With DFT (PBE), we obtain for Li4MoCrO8 in Amm2 a theoretical band gap of 2.7 eV.

Calculations on aluminum niobate (AlNbO4) in #60 (-2.4% biaxial strain in the (001) plane) with DFT (PBEsol) yield a lowest optical phonon at the zone centre (negative if imaginary) of 96.50 cm⁻¹, a mean electronic relative permittivity of 5.517 and a long-wavelength refractive index (mean over directions) of 2.349.